Calculated properties

When a C atom (in C4H9S; bonded to 2 H and 2 C; one of 2 alike) of reacted BuSH (split into C4H9S (on Ru) and H (on Ru)) on clean RuAl(110) surface (θ = 1.00 nm⁻²) is calculated with r2SCAN ΔSCF on r2SCAN+rVV10 geometries (remark: not checked against measurements; other products may be lower), the core-level C 1s binding-energy shift (relative to C bonded to 2 H and 2 C in gaseous BuSH, the lower in binding energy of 2 such, after adding the adsorbate-free surface's work function) is -1.22 eV, the initial-state part of the C 1s shift (relative to C bonded to 2 H and 2 C in gaseous BuSH, the lower in binding energy of 2 such, after adding the adsorbate-free surface's work function) is 0.86 eV and the final-state (screening) part of the C 1s shift (relative to C bonded to 2 H and 2 C in gaseous BuSH, the lower in binding energy of 2 such, after adding the adsorbate-free surface's work function) is -2.08 eV. When a C atom (bonded to 2 H, N and C) of intact adsorbed HNEtMe on bare Rh(111) slab (θ = 1.01 nm⁻²) is calculated with PBEsol ΔSCF on r2SCAN+rVV10 geometries (remark: not checked against measurements), the core-level C 1s binding-energy shift (relative to C bonded to 2 H, N and C in gaseous HNEtMe, after adding the adsorbate-free surface's work function) is -0.48 eV.